Calculated properties

- amorphous InGaZnO4 (cooled at 3 K/ps), O atom (bonded to 1 In and 2 Ga; 2.89 Å from the defect) at an O vacancy holding one H (charge -1; as H on metal; the missing O was bonded to 1 In, 1 Ga and 2 Zn; nearest metals Ga at 1.2 Å, Ga at 1.7 Å, Ga at 2.8 Å, Zn at 3.0 Å and In at 3.3 Å): r2SCAN (remark: such values missed their lab check; a learned potential made the glass; it may ionize in a larger cell; metals trap two of the electrons, and in HSE06 such forms are almost never as stable as charge +1) C_Q(¹⁷O) 5.66 MHz, η_Q 0.23